Calculated properties

r²SCAN ΔSCF on r²SCAN+rVV10 geometries predicts that a surface Ru atom (bonded to 6 Al and 4 Ru, and to Cl of the adsorbate; 0.1 Å above the adsorbate-free surface's top heavy atom; one of 3 alike) beside reacted TaCl5 (split into Cl4Ta (on Al and Ru) and Cl (on Al and Ru)) on pristine RuAl(110) (surface coverage 1.00 nm⁻²) (remark: its lab check passed, but had no case like this; other products may be lower) has a Ru 3d5/2 chemical shift referenced to the substrate's own Ru 3d5/2 line of 0.02 eV, a ΔBE_initial(Ru 3d5/2) vs. substrate peak of 0.18 eV and a relaxation contribution to the Ru 3d5/2 chemical shift with respect to the substrate peak of -0.16 eV. HSE06 ΔSCF on r²SCAN+rVV10 geometries predicts that a Ru atom (bonded to 10 C) of intact adsorbed Ru(EtCp)2 on bare monoclinic HfO2(-111) (coverage 0.76 per nm²) (remark: not checked against measurements; less sure for a transition metal in a compound) has a core-level Ru 3d5/2 binding-energy shift (relative to Ru bonded to 10 C in gaseous Ru(EtCp)2) of 0.13 eV.